At the rMS-RPBEl level, WNb (space group #67) shows a D(E) averaged from about 0.2 eV below to about 0.2 eV above EF of 0.641 states/eV per atom, an average Fermi velocity of 6.100 10⁵ m/s and an E − E(Cmmm) of 10.64 meV/atom. According to DFT (r2SCAN), Al₄PtIr₂ (space group #166) has a D(E) averaged from about 0.2 eV below to about 0.2 eV above EF of 0.239 states/eV per atom. According to MVS, Ti3InN (space group Cmmm) has a D(E) averaged from about 0.2 eV below to about 0.2 eV above EF of 0.686 states/eV per atom. According to hybrid DFT (HSE06), SnCuTi₂ (space group #123) has a D(E) averaged from about 0.2 eV below to about 0.2 eV above EF of 0.740 states/eV per atom and an average Fermi velocity of 3.496 10⁵ m/s. At the rMS-RPBEl level, MnCoAl (space group P4/nmm) shows a D(E) averaged from about 0.2 eV below to about 0.2 eV above EF of 0.782 states/eV per atom, an electron spin polarization in an energy window around EF of -27.03 % and a highest spin magnetic moment among all atomic sites of 1.518 μB. At the r2SCAN+SOC level, PbHf₂N (space group #194) shows a D(E) averaged from about 0.2 eV below to about 0.2 eV above EF of 0.396 states/eV per atom. According to HISS, Cu5ZnAl2 (space group Cmmm) (on the lattice of Ni5ZnAl2) has a D(E) averaged from about 0.2 eV below to about 0.2 eV above EF of 0.171 states/eV per atom. According to hybrid DFT (HSE06), AuZnSr₄ (space group #123) has a D(E) averaged from about 0.2 eV below to about 0.2 eV above EF of 1.177 states/eV per atom, a stiffness matrix element C11 of 20.23 GPa, a stiffness matrix element C12 of 25.56 GPa, a stiffness matrix element C13 of 8.92 GPa, a stiffness matrix element C33 of 34.50 GPa and a stiffness matrix element C44 of -3.24 GPa. According to r2SCAN+rVV10, ScNb2B6 (space group P6/mmm) has a D(E) averaged from about 0.2 eV below to about 0.2 eV above EF of 0.205 states/eV per atom. At the hybrid DFT (HSE06) level, Ti₂Si (space group #129) shows a D(E) averaged from about 0.2 eV below to about 0.2 eV above EF of 0.709 states/eV per atom. According to PBEsol+U, MnTaBa₂O₆ (space group #225) (remark: not the ground state) has a D(E) averaged from about 0.2 eV below to about 0.2 eV above EF of 0.148 states/eV per atom, an electron spin polarization in an energy window around EF of 100 % and a highest spin magnetic moment among all atomic sites of 4.026 μB. According to DFT (PBEsol), Au2AgZn (space group R-3m) (on the lattice of Au2AgAl) has a D(E) averaged from about 0.2 eV below to about 0.2 eV above EF of 0.289 states/eV per atom, an average Fermi velocity of 10.43 10⁵ m/s, an isotropically averaged Drude plasma energy of 7.803 eV, an ab-plane unscreened plasma frequency of 7.443 eV, an ωp ∥ c of 8.476 eV and an orientation-averaged ρλ product of 10.13 10⁻¹⁶ Ω m².